formula & space group & theory & remark & E$_{form}$ [eV per atom] \\
\hline
TaO2F & P4/mmm & DFT-LDA & doubtful: it includes the strain energy of another functional's geometry & -3.22 \\
Sn2SiGeO8 & Pmmm & GGA-PBEsol & - & -1.93 \\
CoPtB & Ima2 & r²SCAN & doubtful: it includes the strain energy of another functional's geometry & -0.03 \\
TiCrN$_2$ & P$\bar{3}$m1 & r²SCAN & doubtful: it includes the strain energy of another functional's geometry & -1.35 \\
AlMoPt$_2$ & Pmm2 & r²SCAN & - & -0.54 \\
LiCdPO$_4$ & I$\bar{4}$ & PBE+D3(BJ) & doubtful: it includes the strain energy of another functional's geometry & -2.02 \\
In$_2$BAlN$_4$ & Pm & GGA-PBEsol & - & -0.31 \\
NiAsSe & Immm & LAK & doubtful: it includes the strain energy of another functional's geometry & 0.07 \\
Cu$_2$GaAlO$_4$ & P$\bar{3}$m1 & DFT-LDA & doubtful: it includes the strain energy of another functional's geometry & -1.92 \\
Pb3Ti2SnO9 & P4mm & GGA-PBE & doubtful: it includes the strain energy of another functional's geometry & -1.89 \\
CuBiO$_3$ & R$\bar{3}$c & SevenNet-l3i5 (machine-learned potential) & - & -0.75 \\
SnVGe2 & P-4m2 & DFT-LDA & doubtful: it includes the strain energy of another functional's geometry & 0.58 \\
AgZr$_2$ & I4/mmm & PET-OMAD-S (machine-learned potential) & - & -0.12 \\
zirconium germanate & P4/nbm & vdW-DF-cx & doubtful: it includes the strain energy of another functional's geometry & -2.73 \\
AlGaNAs & Cm & PBEsol+D3(BJ) & doubtful: it includes the strain energy of another functional's geometry & -0.29 \\
EuNdC$_5$ & C2/c & PBE+U & - & 0.28 \\